Computed values

Ni was studied in rVV10, where its lattice constant a equals 3.536 Å. In experiments on it, a = 3.52 Å (fcc, 298 K).

Within r2SCAN+D3, ThCr2Si2-type Pd$_{2}$BaAs$_{2}$ is found to have a lattice constant a of 4.481 Å and a lattice constant c of 10.362 Å. As measured, it has a = 4.486, c = 10.315 Å (high-temperature form, ThCr2Si2 type).

rock-salt LiBr (space group Fm-3m) was studied in vdW-DF3-opt2, where its TO phonon at Γ equals 175 cm⁻¹. Experiment gives it a zone-centre TO phonon of 170.9 cm⁻¹ (300 K).

Within rVV10, Laves phase Bi$_{2}$Cs is found to have a formation energy of -0.40 eV per atom.